DFT results

Q: What does r2SCAN give for Gd3S4 (space group I-43d)?
A: The maximum sphere-projected spin moment is 6.98 μ_B and the stabilization energy of the best altermagnetic state over the best competing magnetic state is -1.9 meV per magnetic atom.

Q: What does r2SCAN give for Mn2RhSi (space group F-43m)?
A: The maximum sphere-projected spin moment is 3.63 μ_B.